First-principles data

[r2SCAN meta-GGA] Pb2HfTiO6 (space group No. 99): directionally averaged hole effective mass (harmonic mean) = 0.551 m_e, structural energy difference relative to the Imm2 form = -7.71 meV per atom
[DFT-LDA] Cd5STe4 (space group R3m) (remark: doubtful: the gap is so narrow that the bands may be inverted): directionally averaged hole effective mass (harmonic mean) = 0.118 m_e